First-principles data

- amorphous indium gallium zinc oxide with an atomic ratio of In:Ga:Zn = 1:3:2, O atom (bonded to 1 Ga and 3 Zn; 3.38 Å from the defect) at interstitial H (charge -1; as H on metal; nearest metals Zn at 1.6 Å, Ga at 1.9 Å, Ga at 2.7 Å, Zn at 2.7 Å and Zn at 3.6 Å): HSE06 on r2SCAN geometries (remark: such values missed their lab check; a learned potential made the glass; usually not the lowest form at this charge) quadrupole coupling C_Q of ¹⁷O -2.14 MHz
- amorphous oxide of Ga and Zn in the atomic ratio 1:1, O atom (bonded to 2 Ga and 1 Zn; to 3 Ga and 1 Zn without the defect; 2.84 Å from the defect) at an O vacancy (charge +2; the missing O was bonded to 2 Ga and 1 Zn; nearest metals Zn at 2.1 Å, Ga at 2.1 Å, Ga at 2.5 Å, Ga at 3.1 Å and Ga at 3.7 Å): DFT-r2SCAN (remark: such values missed their lab check; a learned potential made the glass; includes a lasting rearrangement of the glass) quadrupole coupling C_Q of ¹⁷O -4.09 MHz, field-gradient asymmetry η 0.80